DFT results

OH-terminated α-cristobalite SiO2(101) bearing 4.9 single Si–OH groups per square nanometer, Br atom (in Br2HHfO; bonded to Hf; one of 2 alike) of the adsorbed product of the step O-HfBr3* + H2O → O-HfBr2(OH)* + HBr (earlier: HfBr4 binds at O-H and loses Br as HBr), coverage 0.61 per nm² / r²SCAN+rVV10 (remark: the product may have lower forms) / bond length Br-Hf: 2.49 Å / height above the adsorbate-free surface's top heavy atom: 2.9 Å
hydroxylated monoclinic HfO2(-111), with 2.3 terminal OH and 2.3 bridging OH per nm², Br atom (bonded to Hf, and to Hf of the surface; one of 3 alike) of intact adsorbed HfBr4, coverage 0.76 per nm² / r²SCAN+rVV10 (remark: at best metastable, as a reacted form is lower; a bond of the surface opens) / bond length Br-Hf: 2.78 Å / bond length Br-Hf (to the surface): 2.98 Å / height above the adsorbate-free surface's top heavy atom: 0.8 Å